1. lithium indium telluride [Pmc21, #26]: HSE06, on the structure from r2SCAN+rVV10 ε_∞ (HSE06) 6.20
2. GdTa3O6 [P6322, #182]: HSE06, on the structure from r2SCAN ε_∞ (HSE06) 7.32
3. KGeNbO5 [P-1]: HSE06, on the structure from r2SCAN+rVV10 ε_∞ (HSE06) 3.80
4. Tl2SrTiS4 [P21212, #18]: HSE06, on the structure from r2SCAN+rVV10 ε_∞ (HSE06) 6.20
5. Li3Ti4Pd2Pt2In3Sn [Cm, #8]: HSE06, on the structure from r2SCAN+rVV10 ε_∞ (HSE06) 20.06
6. silver selenite [P21/c, #14]: HSE06, on the structure from r2SCAN+rVV10 ε_∞ (HSE06) 4.25
7. Bi3TaO7 [C2221, #20]: HSE06, on the structure from r2SCAN+rVV10 ε_∞ (HSE06) 5.65
8. GeAt2 [P-3m1, #164]: HSE06, on the structure from r2SCAN+rVV10 ε_∞ (HSE06) 8.99
9. vanadium dioxyfluoride [P21/c, #14]: HSE06, on the structure from r2SCAN ε_∞ (HSE06) 3.68
10. La2Ti5O13 [C2, #5]: HSE06, on the structure from r2SCAN ε_∞ (HSE06) 5.08
11. Sr3Ti2Si(BO3)6 [P-1, #2]: HSE06, on the structure from r2SCAN ε_∞ (HSE06) 3.27
12. TlBiNiMnO6 [Pc, #7]: HSE06, on the structure from r2SCAN+U ε_∞ (HSE06) 7.22
13. GdNb3O6 [P6322]: HSE06, on the structure from r2SCAN ε_∞ (HSE06) 8.10
14. lead telluride [Cmcm, #63]: HSE06, on the structure from rev-vdW-DF2 ε_∞ (HSE06) 19.30 [expt.: PbTe (NaCl type, Fm-3m): electronic permittivity = 32.8 (300 K)]
15. bismuth antimonide [P63mc, #186]: HSE06, on the structure from r2SCAN+rVV10 ε_∞ (HSE06) 10.84
16. lithium peroxide [P-6m2, #187]: HSE06, on the structure from r2SCAN ε_∞ (HSE06) 2.68